First-principles data

## Mg2LaCdP3 (P63/mmc)
DFT (PBEsol) results
E$_{f}$: -0.8 eV per atom